Computed values

* Ba2RuNbO6 in Fm-3m, No. 225: DFT-r2SCAN T_C 340 K, mean-field critical temperature 440 K, Weiss constant θ 440 K, bandwidth of spin-wave excitations 318 meV
* MnCoNiAl in F-43m, No. 216: DFT-r2SCAN occupation n_3p per Al atom 2.7, normalized first moment of the occupied Al 3p projected density of states about E_F -3.73 eV
* SrTm2O4 in Pnma, No. 62: DFT-r2SCAN occupation n_5d per Tm atom 1.2, Tm 5d-band center vs. VBM (occupied states) -2.11 eV, occupation n_2p per O atom 5.0, O 2p-band center vs. VBM (occupied states) -1.48 eV
* PbInNpCl6 in P-31c, No. 163: r2SCAN+U average Bader volume of Pb 24.7 Å³, average Bader volume of In 33.6 Å³, average Bader volume of Np 21.4 Å³, average Bader volume of Cl 36.7 Å³
* Dion–Jacobson RbPrNb2O7 in Imma, No. 74: DFT-r2SCAN splitting of the top two valence bands 0.00 eV
* Sc4Mg3In in I4/mmm: DFT-r2SCAN Sc 3d partial density of states at the Fermi level per eV per Sc atom 1.11, In 5s partial density of states at the Fermi level per eV per In atom 0.010, In 5p partial density of states at the Fermi level per eV per In atom 0.17
* Y5ZnGa2 in I4/mcm, No. 140: DFT-r2SCAN ε_2^inter(0.5 eV) 66, ε_2^inter(0.75 eV) 52, ε_2^inter(1 eV) 39, ε_2^inter(1.25 eV) 31, ε_2^inter(1.5 eV) 25, ε_2^inter(2 eV) 9.5
* Ta2Pt9Ag in P4/mmm, No. 123: DFT-r2SCAN cell volume per atom 15.7 Å^3/atom
* cubic antiperovskite Ca3GeO in Pm-3m: DFT-r2SCAN splitting of the top two valence bands 0.00 eV
* CrNbF6 in I4/mmm: r2SCAN+U mean net atomic charge of Cr from Bader analysis 1.67 e, mean net atomic charge of Nb from Bader analysis 2.75 e, mean net atomic charge of F from Bader analysis -0.74 e
* K2NaTlAs2 in Ibam, No. 72: r2SCAN+rVV10 As 4s-band center vs. VBM (occupied states) -9.54 eV, occupation n_4p per As atom 4.2, As 4p-band center vs. VBM (occupied states) -1.27 eV
* Fe3V2W(PO4)6 in R3, No. 146: r2SCAN+U E_above_hull 61 meV per atom, calculated density 3.85 g cm⁻³
* CaYIr in C2/m, No. 12: DFT-r2SCAN plasma frequency ω_p 2.97 eV, RMS Fermi velocity 3.80 ×10⁵ m/s, interconnect figure of merit ρλ 23.0 ×10⁻¹⁶ Ω m², lowest plasma frequency ω_p 2.62 eV, plasma frequency along the direction where it is highest 3.45 eV, resistivity × MFP along the best axis 18.4 ×10⁻¹⁶ Ω m²
* Nd3Si2O8Cl in C2/c, No. 15: DFT-r2SCAN electron DOS mass m_de 1.3 m0, conduction-band effective DOS at 300 K 3.6e+19 cm^-3, energy separation to the next conduction band 0.13 eV, hole eff. mass 4.5 m0, hole density-of-states effective mass 6.5 m0, effective density of states for holes at T = 300 K 4.1e+20 cm^-3
* Rb3HgNp2O9 in P-3m1, No. 164: r2SCAN shifted to the HSE06 gap calculated absorption edge offset above E_g 1.02 eV, direct absorption edge (α = 10 μm⁻¹) 3.67 eV, direct-transition absorption coefficient α(589 nm) 0.00 per μm, ideal solar cell efficiency η (thickness L = 0.5 μm, direct absorption) 1.7 %
* Cu8ZnAl2 in P-1, No. 2: DFT-r2SCAN bare intraband plasma frequency ħω_p 8.48 eV, minimum Drude plasma frequency over polarization directions 8.31 eV, lowest bulk plasmon energy 13.54 eV, −ε′/ε″ (633 nm) 4.3, solar-weighted absorptance of an optically thick sample 20 %, luminous transmittance T_lum for a 10 nm thin film 55 %